DFT results

[Zr(C2O4)(OH)3(H2O)]- (solvent: water), octahedral, singlet, ligand bound by 2 carboxyl O; ligand, in any protonation state: oxalate / ωB97M-V/SMD//B3LYP-D4 with 12 explicit outer waters / total intrinsic atomic orbital charge on the outer waters: -0.19 e
a-SiO2-coated a-InGaZnO4, In atom (bonded to 6 O at 2.01 to 2.45 Å; 0.7 Å into the amorphous SiO2 from the interface) in a stack / r2SCAN ΔSCF on HSE06 geometries (remark: atoms' shifts narrowly missed their lab check; one small model of the interface; includes this model's interface dipole) / core-level In 3d binding-energy shift (relative to the mean line inside the amorphous InGaZnO4): 1.04 eV
diamond cubic Si (Fd-3m), Cd on Si's site, charge -1, spin 1/2, about Cs symmetry, nucleus: Cd with 4 Si at 2.48 to 2.61 Å, part of the defect, 2.61 Å from the atom with the most spin / r2SCAN on HSE06 geometries (remark: sensitive to the k-mesh; the isotropic part lacks core polarization) / isotropic ¹¹¹Cd hyperfine coupling a: 123 MHz / axial ¹¹¹Cd hyperfine coupling b (A∥ = a + 2b): -66 MHz
amorphous oxide with a metal composition of In:Ga:Zn = 3:2:1, In atom (bonded to 6 O; 3.60 Å from the defect) at interstitial H (charge +1; as a hydroxyl; nearest metals In at 2.4 Å, In at 2.6 Å, Ga at 2.6 Å, Ga at 2.6 Å and Zn at 2.7 Å) / HSE06 on r2SCAN geometries (remark: such values missed their lab check, which had only other elements; a learned potential made the glass) / quadrupole coupling C_Q of ¹¹⁵In: 56 MHz
Ru(0001) slab with an ordered (2×2) overlayer of O adatoms in threefold hcp positions (¼ monolayer), C atom (bonded to H, 2 C and Ru; one of 7 alike) of intact adsorbed Ru(EtCp)2, surface coverage 0.99 nm⁻² / RPBE ΔSCF on r2SCAN+rVV10 geometries (remark: its lab check passed, but had no case like this; the hole is probably overscreened in this small cell) / core-level C 1s binding energy (from the Fermi level, calibrated to one measured line): 284.73 eV
unimolecular decomposition of TiCl(NH3)(g) to Ti(NH3)(g) and Cl(g) / PBE0-D3(BJ)//ωB97X-D3(BJ) (remark: not checked against measurements; a ground state's spin is unsure) / bond dissociation energy at 0 K: 5.03 eV
bare Ge(100), with buckled dimers (p(2×2)) versus amorphous SiO2 with 4.1 OH per nm², initial uptake of SiCl4 with no inhibitor, precursor at 10 Pa / transition-state theory on r2SCAN+rVV10 (no better than guessing on published processes) (remark: this method missed its lab check on sticking probabilities; first steps on ideal surfaces, not a film's selectivity; one patch of a glass that a learned potential made; the reference surface relaxed to a lower form; the slab has a lower form; this approach missed its lab check on selectivity; uptake on bare Ge may be too low) / log10 of the uptake rate on bare Ge over that on SiO2 (400 °C): 4.7
low-cristobalite SiO2(101) (NH2 coverage: 4.9 nm⁻²), band of the antisymmetric N-H stretch of weakly hydrogen-bonded NH2 bonded to Si (3 modes per cell) at the reacting site before the step N-H* + Hf(NEtMe)4 → N-Hf(NEtMe)3* + HNEtMe, cell area 1.6 nm² / r2SCAN+rVV10 (remark: not checked against measurements; one of several forms of this termination) / infrared intensity (per cell, field normal to the surface): 16 km/mol
monoclinic ZrO2 (P21/c), Cl on O's site next to interstitial H, in its lowest form at each charge / r²SCAN (remark: not checked against measurements) / lowest principal value of the elastic dipole (positive if it expands the crystal) (charge 0): 3.0 eV / middle principal value of the elastic dipole (positive if it expands the crystal) (charge 0): 6.8 eV / highest principal value of the elastic dipole (positive if it expands the crystal) (charge 0): 17.7 eV
bare CoSi2(111), ending in a Si-Co-Si trilayer, surface Si atom (bonded to 3 Co and 2 Si, and to N of the adsorbate; 0.1 Å above the adsorbate-free surface's top heavy atom; one of 2 alike) beside intact adsorbed Zr(NEtMe)4, coverage 0.91 per nm² / r2SCAN ΔSCF on r2SCAN+rVV10 geometries (remark: its lab check passed, but had no case like this) / core-level Si 2p3/2 binding energy (from the Fermi level, calibrated to one measured line): 99.38 eV / core-level Si 2p3/2 binding-energy shift (relative to the substrate's own line): -0.01 eV / initial-state part of the Si 2p3/2 shift (relative to the substrate's own line): -0.05 eV / final-state (screening) part of the Si 2p3/2 shift (relative to the substrate's own line): 0.04 eV
shorted metal-ferroelectric-metal structure of Pca2_1 Hf0.5Zr0.5O2(001) with Mo(110) as top and bottom electrodes, bcc molybdenum constrained to the film's in-plane cell, ordered alloy 8 cationic layers thick, one domain, sharp interfaces, 1/2 surplus fluorine per outer-layer cation on the top-electrode side, polarization defined against cubic fluorite and pointing to that side / r2SCAN+rVV10 (remark: not checked against measurements) / out-of-plane zero-field polarization of the structure in the film's middle (counted from cubic fluorite): 56.8 μC/cm² / electric displacement field in the film's middle: 57.0 μC/cm² / out-of-plane strain in the film's middle (relative to the bulk at the same in-plane lattice): -0.1 % / mean out-of-plane polar cation-anion offset in the bulk: 0.29 Å
wurtzite GaN with Er on 41.7% of the cation sites, stress-free, one quasi-random Ga28Er20N48 cell / PBEsol (remark: not checked against measurements) / lattice constant a: 3.437 Å / lattice constant c: 5.314 Å
formation of adsorbed Cp and SiCl from adsorbed cyclo[CH(SiCl)CHCHCHCH] on silicon-terminated C49-TiSi2(021) (axis convention a < c < b) / rev-vdW-DF2 (remark: not checked against measurements) / reaction energy (each species adsorbed separately): -0.06 eV
amorphous HfO2 with 6.7 OH per nm², C atom (bonded to 3 H and Ga; one of 3 alike) of intact adsorbed GaMe3, coverage 0.84 per nm² / r2SCAN ΔSCF on r2SCAN+rVV10 geometries (remark: not checked against measurements; one small patch, and a learned potential made the glass) / core-level C 1s binding-energy shift (relative to C bonded to 3 H and Ga in gaseous GaMe3): -2.10 eV / initial-state part of the C 1s shift (relative to C bonded to 3 H and Ga in gaseous GaMe3): -0.95 eV / final-state (screening) part of the C 1s shift (relative to C bonded to 3 H and Ga in gaseous GaMe3): -1.15 eV
wet-etch step in which HF in water breaks the Hf-O bond of the HfO2 cluster model Hf(OH)3-OHf(OH)3, 3 extra explicit H2O, [etchant] = 1 M, incoming ligand coordinates to the metal first / ωB97M-V/SMD//B3LYP-D4 (remark: this method missed its lab check; includes the metal's uptake of water; the metal may hold too few waters; forms with a further bridge, which can be much lower, were left out) / Gibbs energy of the reactant complex relative to the separated reactants (25 °C): -88.3 kJ/mol / Gibbs energy of the first transition state relative to the separated reactants (Hf-F forms, 25 °C): -73.8 kJ/mol / Gibbs energy of the intermediate relative to the separated reactants (with the bond whole and a new group other than water on the metal, 25 °C): -154.7 kJ/mol / Gibbs energy of the second transition state relative to the separated reactants (Hf-O breaks and H transfer, 25 °C): -96.5 kJ/mol / Gibbs energy of the product complex relative to the separated reactants (25 °C): -110.1 kJ/mol
amorphous InGaZnO4 with a low mass density of 5.53 g cm⁻³, In atom (bonded to 6 O; 3.18 Å from the defect) at an O vacancy holding two H (charge 0; as two H on metals; the missing O was bonded to 2 In and 1 Zn; nearest metals In at 2.0 Å, Zn at 2.1 Å, In at 2.1 Å, Zn at 3.6 Å and Zn at 3.6 Å) / r²SCAN (remark: not checked against measurements; a learned potential made the glass; with the core hole its sign may differ) / initial-state In 1s binding-energy shift (relative to its element's mean in the defect-free film): 0.41 eV / initial-state In 1s binding-energy shift (relative to the same atom without the defect): 0.07 eV
Al2O3/As-terminated In0.5Ga0.5As(001), As atom (bonded to 1 Ga at 2.49 Å, 1 As at 2.50 Å and 1 In at 2.63 Å; 0.0 Å from the defect's centre; 1.0 Å into the In0.5Ga0.5As from the interface) at an As dangling bond (backed by one As, one Ga and one In) (charge -1; 1.0 Å into the In0.5Ga0.5As from the interface) in a stack / PBEsol ΔSCF on HSE06 geometries (remark: atoms' shifts narrowly missed their lab check; one small model of the interface; the alloy is an ordered stand-in) / core-level As 3d binding-energy shift (relative to the mean line inside the In0.5Ga0.5As without the defect): -0.24 eV / initial-state part of the As 3d shift (relative to the mean line inside the In0.5Ga0.5As without the defect): -0.24 eV / final-state (screening) part of the As 3d shift (relative to the mean line inside the In0.5Ga0.5As without the defect): 0.00 eV
[In(C2H7NO)(H2O)4]³⁺ dissolved in water, octahedral, singlet, ligand bound by 1 alcohol OH and 1 amine N, protonated at coordinated alcohol O; ligand, in any protonation state: ethanolamine / ωB97M-V/SMD//B3LYP-D4 with no outer waters / HOMO energy: -11.720 eV / LUMO energy (may be a diffuse state): -0.147 eV / continuum solvation energy: -1863.6 kJ/mol / dipole moment (about the center of mass): 5.77 D
bare W(110), tetrakis(dimethylamido)hafnium adsorbed on a full inhibitor layer of pyridine (bound by pyridine → C5H4N* + ½ H2; 4.7 per nm²), 1.48 nm² cell, gas at 10 Pa / transition-state theory on r2SCAN+rVV10 (remark: not checked against measurements; with estimated vibrations) / log10 of the equilibrium fractional coverage by the intact molecule, ignoring reactions (250 °C): -9.5
CH3C(CH2)OH adsorbed on Cu(111) / rev-vdW-DF2 (remark: this method missed its lab check) / adsorption energy (negative if bound): -0.61 eV / formation energy (against CH4(g), H2O(g) and H2(g)): 2.73 eV
wurtzite AlN with Ca on 8.33% of the cation sites and Ti on 8.33% of the cation sites, (0001) film at +2% biaxial strain, one quasi-random Al40Ca4Ti4N48 cell / HSE06 on r2SCAN+rVV10 geometries (remark: this method missed its lab check) / calculated band gap (counting any defect levels): 2.95 eV
Pca2₁ ZrO2 with 6.25% Al on cation sites and compensating vacancies on 1.56% of O sites, dopants filling adjacent cation planes perpendicular to the b axis in turn, unstrained Zr30Al2O63 supercell / r2SCAN+rVV10 / mean Bader charge of Al: 2.59 e / mean Bader charge of Zr: 2.69 e / mean Bader charge of O: -1.36 e
gas-phase reaction Ru(C6H6) + Si(OH)(NH2)3 → RuH(OSi(NH2)3)(C6H6), second reactant: a molecular model of a silanol on nitride; surface modeled: silicon nitride / transition-state theory with Eckart tunneling on ωB97M-V//ωB97X-D3(BJ) (ωB97X-V for some structures) (remark: not checked against measurements; another of the model's groups binds in the highest saddle, which may lie too low; needs a change of spin, so may be far slower; overstated, as the saddle lies below the reactants) / log10 of the reaction probability per collision (100 °C, singlet path, high-pressure limit): 0.0 / log10 of the reaction probability per collision (200 °C, singlet path, high-pressure limit): -0.2 / log10 of the reaction probability per collision (300 °C, singlet path, high-pressure limit): -1.1 / log10 of the reaction probability per collision (400 °C, singlet path, high-pressure limit): -2.0
Al(CH3)I2 on Mo(110) / rev-vdW-DF2 (remark: a bond is so stretched that an adsorbate may be little more than its pieces; a pose with a barely broken bond is lower; some starts fell apart, so it may be short-lived) / zero-point energy change on adsorption: 0.01 eV / net Bader charge on the adsorbate: -0.38 e / work function change on adsorption (one adsorbate per 1.12 nm²): -0.56 eV / highest harmonic wavenumber of the adsorbate: 3014 cm-1
formation of [TiF4(H2O)2]⁻ from [TiF3(H2O)3] and F⁻ in water with release of H2O / PBE0-D3(BJ)/SMD//B3LYP-D4 with 12 explicit outer waters (remark: the same calculation in ωB97M-V/SMD missed its lab check; the method's mean absolute error on like measurements is 2.2 log units) / log10 of the binding constant at 25 °C: 1.9
AlN(0001) surface terminated by NH2 on three quarters of the top Al and by NH3 on the remaining quarter, reaction Mo(cht)(CO)3 → Mo(cht)(CO)2* + CO (Mo(cht)(CO)3 = tricarbonyl(cycloheptatriene)molybdenum), 1.00 nm² periodic slab, gas held at 10 Pa / transition-state theory on HSE06-D3(BJ)//r2SCAN+rVV10 (remark: r2SCAN+rVV10 missed its lab check on sticking probabilities; the polar slab has an unscreened field) / log10 of the net rate per site in s⁻¹, ignoring competing reactions (150 °C): -13.9 / log10 of the net rate per site in s⁻¹, ignoring competing reactions (250 °C): -11.4 / log10 of the net rate per site in s⁻¹, ignoring competing reactions (350 °C): -9.8 / log10 of the net rate per site in s⁻¹, ignoring competing reactions (450 °C): -8.5
Hf(HN(CH3)2)(N(CH3)2)3(NH) adsorbed on Hf/N-terminated HfN(100) / r2SCAN+rVV10//rev-vdW-DF2 (remark: the same calculation in rev-vdW-DF2 missed its lab check; the program warned about an electronic state) / formation energy (against Hf(s), CH4(g), NH3(g) and H2(g)): 0.86 eV
Al (Fm-3m), free-standing 2.66 nm diameter [110] nanowire, 99 atoms per repeat / r²SCAN (remark: this method missed its lab check on elements' work functions) / work function: 4.16 eV
[Al(N(CH3)2)2Br] adsorbed on a γ-TiAl(110) slab terminated by Al atoms / detailed balance with unit sticking on optB88-vdW//rev-vdW-DF2 (remark: the same calculation in rev-vdW-DF2 missed its lab check on binding energies) / log10 of the desorption rate constant in s⁻¹ (200 °C): -10.2 / log10 of the desorption rate constant in s⁻¹ (300 °C): -5.0 / log10 of the desorption rate constant in s⁻¹ (400 °C): -1.3
zinc-blende GaAs, scandium substitutional on gallium, neutral defects at 1e20 cm⁻³ / r2SCAN + T-matrix and Boltzmann transport (remark: this method missed its lab check) / mean phonon-defect scattering rate from the mass change alone (0.5 THz): 0.0014 ns⁻¹ / mean phonon-defect scattering rate from the mass change alone (1 THz): 0.026 ns⁻¹ / mean phonon-defect scattering rate from the mass change alone (1.5 THz): 0.18 ns⁻¹ / mean phonon-defect scattering rate from the mass change alone (2 THz): 1.3 ns⁻¹ / mean phonon-defect scattering rate from the mass change alone (3 THz): 7.1 ns⁻¹ / mean phonon-defect scattering rate from the mass change alone (4 THz): 1.2 ns⁻¹
LaF3(0001), reaction La(C2H5)2* + F* → La vacancy + LaF(C2H5)2(g) at a top La atom (originally bonded to 9 F), 1.33 nm² cell / rev-vdW-DF2//r2SCAN+rVV10 (remark: not checked against measurements; a state may be metastable) / desorption energy of the etch product: 4.86 eV
amorphous indium gallium zinc oxide (In:Ga:Zn = 4:2:3 in atomic ratio) with interstitial oxygen, charge 0, as a peroxide ion, with O bonded to Ga at 1.89 Å, Zn at 2.09 Å, and O bonded to Ga at 2.05 Å, Zn at 2.25 Å, In at 2.40 Å / r²SCAN (remark: a learned potential made the glass) / O-O bond length: 1.474 Å / highest harmonic wavenumber of the defect's atoms, with the host held: 883 cm-1 / mean Bader charge of that O: -0.70 e